Calculated properties

When UV2O6 (C2/m) is calculated with r2SCAN, the magnetization M is 0.44 μB/atom.
When Ba2O2RuSe2 (C2/m, monoclinic) is calculated with HSE12s, the magnetization M is 0.29 μB/atom.
When the (010) surface of Mg2MnGaN4 (Pmn21) (11.4 Å film) is calculated with MS1, the magnetization M is 0.25 μB/atom.
When the (10-10) surface of MnGe (P6/mmm) (11.6 Å film) is calculated with PBEsol, the magnetization M is 0.95 μB/atom.
We ran HSE06 on a (11-20)-oriented CoCu2Ni3 surface (P3m1, trigonal) (t_film = 6.2 Å) and found that its magnetization M is 0.78 μB/atom.
We ran PBEsol on a (010)-oriented film of Mo2RhTa3 (~13 Å thick ({110} of the parent cubic lattice), outermost Mo replaced by Cr) and found that its magnetization M is 0.18 μB/atom.
When the (11-20) surface of CsSmS2 (R-3m) (4.2 Å film) is calculated with HSE12s, the magnetization M is 1.25 μB/atom.
When the (110) surface of Fe2Al (I4/mmm) (10.1 Å film) is calculated with PBEsol, the magnetization M is 1.25 μB/atom.
When Cu2Mn2N (P4/mmm, tetragonal) is calculated with HSE06, the magnetization M is 1.59 μB/atom.
We ran LDA on MnSb2Sr (P4/nmm, tetragonal) (remark: not the ground state) and found that its magnetization M is 0.75 μB/atom.
When the (101) surface of CoNi4Cu (P4/mmm) (4.8 Å film) is calculated with r2SCAN (remark: doubtful), the magnetization M is 0.82 μB/atom.
When a (110)-oriented Pd2TiZn3 surface (P4mm, tetragonal) (t_film = 6.7 Å) is calculated with HSE06, the magnetization M is 0.18 μB/atom.
When a (001)-oriented orthorhombic BiFeO3 surface (t_film = 8.1 Å) is calculated with r2SCAN (remark: not the ground state), the magnetization M is 1.00 μB/atom.
We ran HSE06 on a (10-11)-oriented AlFe3Ge surface (R-3m, rhombohedral) (t_film = 16.8 Å) and found that its magnetization M is 1.49 μB/atom.
When Sr2Cu2CoO2Se2 (I4/mmm) is calculated with r2SCAN, the magnetization M is 0.26 μB/atom.
When Cr12FeRu2 (I4/m, tetragonal) is calculated with r2SCAN (remark: doubtful), the magnetization M is 0.19 μB/atom.